Formula; Symmetry; Theory; Result
Ca4TlPb3; P4/mmm; r²SCAN; calculated band gap 0.0 eV
C₄H₁₄Ga₂N₂Se₅; C2/c, #15; r²SCAN+rVV10; "mean Bader basin volume (N) 12.8 Å³; mean Bader basin volume (H) 5.3 Å³; mean Bader basin volume (Ga) 14.1 Å³; mean Bader basin volume (C) 8.2 Å³; mean Bader basin volume (Se) 37.0 Å³"